Simulation summary

r2SCAN gives migration of the tungsten interstitial in ordered ferroelectric HfZrO4 (+2 charge state) a migration barrier (along [0 0 1]) of 2.84 eV, a upper bound on the migration barrier (within the (0 1 0) plane) of 3.23 eV and a upper bound on the migration barrier (in all three dimensions) of 3.94 eV. HSE06 gives a random alloy of Sc1.5In0.5O3 (#206) a computed band gap with spin-orbit coupling of 5.09 eV.